Computed values

| formula | space group | case | functional | remark | electronic density of states near the Fermi level (within about 0.2 eV) [states/eV per atom] |
|---|---|---|---|---|---|
| Cu2Ge | P4/nmm | (001) surface, 11.9 Å film | DFT-r2SCAN | doubtful | 0.388 |
| ScNiCu | Cmcm, orthorhombic | - | DFT (LDA) | - | 0.713 |
| Mg$_{2}$YNi | Cmcm, orthorhombic | - | DFT-r2SCAN | - | 0.576 |
| Ni$_{3}$Ga$_{2}$Al | P-3m1, trigonal | - | BLYP | - | 0.415 |
| alpha′-Ag3In | Pm-3m | (311) surface, 5.0 Å film | WC | doubtful | 0.279 |
| ScPtNiSn(110) surface | F-43m, cubic | film 4.5 angstroms in thickness | DFT-r2SCAN | - | 0.694 |
| Sc4GaAlN2 | P-6m2 | - | r²SCAN+SOC | - | 0.522 |
| Pt$_{2}$GaSi(001) surface | P2$_{1}$/m, monoclinic | film 18.7 angstroms in thickness | r²SCAN+SOC | - | 0.290 |
| VAu3 | P4/nmm | (001) surface, 13.3 Å film | DFT (LDA) | - | 0.765 |
| Zr$_{2}$TiCu | - | (110) thin film, approximately 11 Å thick, with Mn on the outermost Cu sites | DFT-HSE06 | doubtful | 0.786 |
| Mg$_{3}$Y$_{3}$Ir$_{2}$Au(10-10) surface | P-62m, hexagonal | film 6.4 angstroms in thickness | optB88-vdW | - | 0.600 |
| La2ZnIn | P4/mmm | (110) surface, 10.6 Å film | r²SCAN+SOC | doubtful: the cells may differ in a second way, such as a distortion that only some of them made, so their differences needn't come from the stated change | 0.809 |
| TaRu$_{3}$Ge$_{2}$ | - | (101) thin film, ~11 Å thick, indexed on the ordered crystal's axes | DFT-r2SCAN | - | 0.480 |
| TiV$_{3}$(100) surface | P4/nmm, tetragonal | film 8.9 angstroms in thickness | DFT-HSE06 | - | 0.803 |
| MoPt$_{2}$Cu(110) surface | P4/mmm, tetragonal | film 3.9 angstroms in thickness | DFT-PBEsol | doubtful | 1.046 |
| La$_{3}$GeS$_{2}$(001) surface | Immm, orthorhombic | film 12.5 angstroms in thickness | DFT (LDA) | - | 0.373 |
| Ag3Cu4 | Cm | (010) surface, 6.9 Å film | DFT-PBEsol | - | 0.316 |
| AgCuNiSn | P21/m | - | DFT-PBEsol | - | 0.402 |
| Ag$_{2}$GeS$_{3}$(010) surface | Imm2, orthorhombic | film 11.6 angstroms in thickness | DFT (LDA) | - | 0.092 |
| Sc$_{3}$Hf$_{2}$ZrN$_{6}$(010) surface | C2/m, monoclinic | film 14.3 angstroms in thickness | optB88-vdW | - | 0.374 |
| ordered Sc$_{2}$S$_{0.5}$Te$_{2.5}$ | C2/m, monoclinic | - | MS-B86bl | - | 0.172 |
| ScAu$_{8}$Ga$_{2}$(001) surface | C2/m, monoclinic | film 6.5 angstroms in thickness | DFT-HSE06 | - | 0.307 |
| Pd$_{5}$Se(100) surface | C2/m, monoclinic | film 3.8 angstroms in thickness | DFT-r2SCAN | - | 1.301 |
| MnP-type PdSn | - | - | MS-PBEl | - | 0.233 |